Calculated properties

lone Co adatom on the Ni-alloyed Cu(111) surface, with Ni in 25% of top-layer sites by RPBE (remark: not checked against measurements; the added element's arrangement is assumed) → activation energy for adatom hopping along the easiest direction 0.331 eV
monoclinic zirconia, Ti incorporated on the Zr sublattice paired with the F interstitial, in the q = -1 charge state by r2SCAN → Bader atomic charge at a single Zr site (distance to defect centre: 3.8 Å) 2.68 e, Bader atomic charge at a single O site (distance to defect centre: 4.4 Å) -1.36 e, Bader atomic charge at a single O site (distance to defect centre: 4.7 Å) -1.35 e
(101) surface of α-cristobalite SiO2 with 4.9 Q³ silanols per nm², reaction Si-O-H* + Ti(OMe)4 → Si-O-Ti(OMe)3* + MeOH (next cycle's ligand exchange; following O-H* + SiCl4 → O-SiCl3* + HCl and then O-SiCl3* + H2O → O-SiCl2(OH)* + HCl and then O-SiCl2(OH)* + H2O → O-SiCl(OH)2* + HCl and then O-SiCl(OH)2* + H2O → O-Si(OH)3* + HCl; the grafted Si is bonded to one O of the surface), A_cell = 1.63 nm² by RPBE//r2SCAN+rVV10 (remark: r2SCAN+rVV10 missed its lab check on barriers) → activation energy from the adsorbed state 0.46 eV, transition-state energy relative to the separated reactants 0.60 eV, reverse barrier from the adsorbed products 0.45 eV, overall Ea (max. rise from any state to a later state, incl. desorption) 0.60 eV
bare Ir(111), reaction Ti(NMe2)4 → Ti(NMe2)3* + NMe2* (dissociative adsorption), 1.02 nm² cell by RPBE//r2SCAN+rVV10 (remark: not checked against measurements) → binding energy before reaction (negative if bound) 0.71 eV, reaction energy with the separated reactants as the zero of energy, to the product 0.49 eV, reaction energy at the most stable site found, from separated reactants to product 0.51 eV
monolayer of MoS2, then modified (S replaced by O: 8.6 per nm²), recoil ejection of Mo from the surface, kick along the outward normal to the Mo atom, which has 3 Mo-S and 3 Mo-O bonds to the surface and lies 1.63 Å below the highest atom, 1.40 nm² cell at 0 K by r2SCAN molecular dynamics (remark: not checked against measurements) → estimated outward kinetic energy Ek retained by MoO after ejection by a recoil of 16.31 eV 1.21 eV, estimated outward kinetic energy Ek retained by MoO after ejection by a recoil of 19.12 eV 3.88 eV
4H-SiC(000-1), with one H on each top C atom, after adsorbing 1.0 O per nm², removal of one surface atom as Si(g), 0.98 nm² cell by HSE06//r2SCAN+rVV10 (remark: not checked against measurements; a rebuilt layer, which a real surface needn't reach; an upper bound; on the hexagonally stacked one of this polytype's two terraces) → minimum removal energy over the sites sampled, any ligands coming from the surface 8.78 eV
the reaction H2* → 2 H* on Si-terminated PtSi(011) (axes b < a < c) precovered with 15.8 Si per nm², 1.58 nm² cell by optB88-vdW//rev-vdW-DF2 (remark: the same calculation in rev-vdW-DF2 missed its lab check on clean surfaces' barriers; the surface itself rearranges; the layer rearranges into a lower form than its reference; an adsorbed state may be short-lived; the search may have missed a lower arrangement of the layer) → Ea,rev (from separately adsorbed products) 2.15 eV
aqueous conversion of [Fe(C2H3N3)2(H2O)4]²⁺ (octahedral, quintet, ligand bound by 2 ring N, protonated at ring N ×2) to [Fe(C2H3N3)2(H2O)3]²⁺ (trigonal bipyramidal, quintet, ligand bound by 2 ring N, protonated at ring N ×2), balanced by liquid water; ligand, in any protonation state: 1,2,4-triazole by LC-ωPBE-D3(BJ)/SMD//B3LYP-D4 with no outer waters (remark: not checked against measurements) → change in standard Gibbs free energy at 25 °C -1.6 kJ/mol